free-standing wurtzite (P6_3mc) AlN(10-10) slab with 6 cation layers, 3×2 cell, bare, 1 Lu_Al per 92 Å² cell, dopants in the outermost cation layer by PBEsol on r²SCAN+rVV10 geometries (remark: the same calculation in r2SCAN+rVV10 missed its lab check) → segregation energy of Lu from the film's middle, negative if favorable -1.548 eV per Lu